Compound  Symmetry  Case  Theory  Remark  E_surf [J m⁻²]
Sc₅As₄Se  Immm, orthorhombic  (010)-oriented surface, 10.8 Å thin film  HSE06  doubtful: it includes the strain energy of another functional's geometry  0.66